Calculated properties

Task: estimate the LAK on r2SCAN geometries result for an O atom (bonded to 1 In, 1 Ga and 1 Zn; 3.20 Å from the defect) at interstitial H (charge -1; as a hydroxyl; nearest metals Zn at 2.4 Å, In at 2.6 Å, In at 3.0 Å, Ga at 3.2 Å and Ga at 3.2 Å) in reduced-density amorphous InGaZnO$_{4}$ (ρ = 5.24 g cm⁻³) (remark: such values missed their lab check; a learned potential made the glass; metals trap two of the electrons, and in HSE06 such forms are almost never as stable as charge +1; includes a lasting rearrangement of the glass).
Answer: ¹⁷O quadrupole coupling constant (C_Q) 4.53 MHz